Computed values

According to DFT-PBEsol, YNa2RbCl6 (R3, no. 146) has an electron effective mass of 4.33 m_e.
According to PET-OMat-S (machine-learned potential), InGaNAs (Pmn2_1, no. 31) (-3% biaxial strain in the (001) plane, other dimensions held) (remark: without LO-TO splitting) has a highest zone-center phonon of 570 cm-1.
According to DFT-PBEsol, MgHg2O3 (Immm) has a bulk modulus of 107 GPa.
At the DFT-HSE06 level, ordered LaGe0.5Si0.5 (Amm2, no. 38) shows a density of states within about 0.2 eV of the Fermi level of 0.651 states/eV per atom and a mean Fermi velocity of 3.607 10⁵ m/s.